First-principles data

r2SCAN+rVV10//rev-vdW-DF2 run on step c-[CH(SiH)CHCHCHCH](ad) → c-[CH(Si)CHCHCHCH](ad) + H(ad) on the Si-terminated (011) facet of IrSi (b < a < c) (remark: the same calculation in rev-vdW-DF2 missed its lab check) finished: activation energy (Ea) relative to the adsorbed reactant state = 0.38 eV
scalar-relativistic CCSD(T) run on single gas-phase pair of neutral Kr and Bi atoms, lowest electronic state found, relative to the separate atoms (remark: not checked against measurements; lacks spin-orbit coupling, which matters here) finished: interatomic potential at 1.1 Å = 186.6 eV, interatomic potential at 1.2 Å = 126.7 eV, interatomic potential at 1.3 Å = 87.61 eV, interatomic potential at 1.4 Å = 61.28 eV, interatomic potential at 1.5 Å = 43.14 eV, interatomic potential at 1.6 Å = 30.51 eV
r2SCAN-D4//PBE0-D3(BJ) run on the gas-phase reaction P(NEt2)3 → PH(NEt2)2 + EtN=CHMe (remark: not checked against measurements) finished: reaction enthalpy at 298 K = 86.5 kJ/mol
DD-PBE0 on HSE06 geometries run on 3C-gallium phosphide, vacancy–vacancy defect pair (V(Ga)–V(P)), charge +2, spin 1, about Cs symmetry, nucleus: P with 4 Ga at 2.36 to 2.38 Å, 6.61 Å from the atom with the most spin, mean of 2 alike (remark: the isotropic part lacks core polarization) finished: isotropic component of the phosphorus-31 hyperfine tensor = 10.4 MHz, b(³¹P) (A∥ = a + 2b) = 8.65 MHz
r2SCAN-D4//PBE0-D3(BJ) run on gas-phase reaction NCl3 → NCl2 + Cl (remark: not checked against measurements) finished: bond-breaking enthalpy at 298 K = 129.8 kJ/mol
DFT-r2SCAN run on c-indium oxide, N–vacancy defect pair (N(O)–V(In)), charge +4, C1 symmetry, local vibrational mode: the 6th highest of 6 found about its light atoms, mostly of atoms other than the defect's N (remark: its lab check passed, but had no case like this; further local modes may be missing) finished: harmonic vibrational frequency = 712 cm^-1, harmonic LVM frequency (defect nitrogen as ¹⁵N instead of ¹⁴N) = 710 cm^-1
HSE06-D3//r2SCAN+rVV10 run on SiF2 adsorbed on α-quartz SiO2(0001) with 9.7 geminal silanols per nm², coverage 0.70 per nm², intact (remark: the same calculation in r2SCAN+rVV10 missed its lab check) finished: binding energy to the surface (negative if bound) = -0.68 eV
rev-vdW-DF2 run on single Rh atom on freestanding pristine monolayer 1H-TaS2, where it lands (remark: the same calculation in r2SCAN+rVV10 missed its lab check) finished: distance from the sheet's mid-plane = 1.75 Å
LAK on r2SCAN geometries run on N-doped Si (Fd-3m, 9.2×10²⁰ cm⁻³, 1.85 at.% substitutional N), periodic array of neutral dopants, at the undoped r2SCAN lattice, site symmetry 3m, no spin-orbit coupling (remark: not checked against measurements; another form is close in energy, and other methods may prefer it) finished: percentage contribution of nitrogen to the conduction band minimum (CBM) = 2.7 %, CB edge exchange splitting (minority spin minus majority spin) = 0.127 eV
DFT-PBEsol run on C at the coincidence interface of Al(111) with Al2-terminated α-Al2O3(0001), one solute atom per 0.83 nm², matched at 3:1 surface cells, rotated by 30°, Al2O3 strained by 2.8% and 2.8% (remark: the same calculation in r2SCAN missed its lab check; an idealized interface, with no sites tried inside the Al2O3; the interface's composition is only metastable; a lower, rearranged form isn't counted; the fracture surfaces are metastable; the conductor would break within itself first) finished: Rice-Wang change in work of separation per solute atom, solute on the Al fracture surface (negative if embrittling) = 0.36 eV
non-spin-polarized r2SCAN+rVV10//rev-vdW-DF2 run on reaction Ti(N(CH3)2)* → Ti(CH3NCH2)* + H* on TiSi(210) (remark: the same calculation in rev-vdW-DF2 missed its lab check; these minima needn't be the lowest) finished: forward activation energy from the local minimum immediately preceding the transition state = 0.758 eV, Ea,rev from the local minimum directly following the TS = 0.781 eV
DFT-r2SCAN run on SnAgLu (P63mc), r2SCAN structure finished: areal ballistic conductance for transport normal to the (0001) plane = 0.0836 ×10¹⁵ S/m², areal ballistic conductance for transport normal to the (10-10) plane = 0.136 ×10¹⁵ S/m², areal ballistic conductance for transport normal to the (11-20) plane = 0.140 ×10¹⁵ S/m², areal ballistic conductance for transport normal to the (10-11) plane = 0.127 ×10¹⁵ S/m²